| Crystal | Space group | System | Functional | Remark | Result |
|---|---|---|---|---|---|
| TiGeO4 | No. 65 | uniaxial [001] strain of +1.5% | DFT-r2SCAN | - | longest distance from O to its first shell of neighbours 1.982 Å; mean transverse strain -0.482 % |
| Nb2O2IBr3 | No. 1 | uniaxial [010] strain of +1% | r2SCAN+D3(BJ) | - | longest distance from O to its first shell of neighbours 2.061 Å; mean transverse strain -0.268 % |
| iodyl fluoride | No. 9 | biaxial ε_∥ = +3%, (010) plane | rVV10 | - | longest distance from O to its first shell of neighbours 1.885 Å; strain normal to the (010) plane -2.173 % |
| SnSe2O6 | No. 14 | biaxial ε_∥ = -1.2%, (100) plane | DFT-HSE06 | - | longest distance from O to its first shell of neighbours 1.703 Å; strain normal to the (100) plane 0.809 % |
| KNa2POS3 | No. 8 | biaxial ε_∥ = +1.5%, (001) plane | DFT-r2SCAN | - | longest distance from O to its first shell of neighbours 1.531 Å; strain normal to the (001) plane -2.187 % |
| monocalcium aluminate | No. 11 | biaxial ε_∥ = -0.8%, (001) plane | DFT-HSE06 | - | longest distance from O to its first shell of neighbours 1.985 Å; strain normal to the (001) plane 0.394 % |
| AgMnO2 | No. 12 | biaxial ε_∥ = +2%, (100) plane | DFT-r2SCAN | not the ground state | longest distance from O to its first shell of neighbours 2.245 Å; strain normal to the (100) plane -2.484 % |
| K2Li2PtO4 | No. 12 | uniaxial [001] strain of +0.5% | DFT-HSE06 | - | longest distance from O to its first shell of neighbours 2.066 Å; mean transverse strain -0.128 % |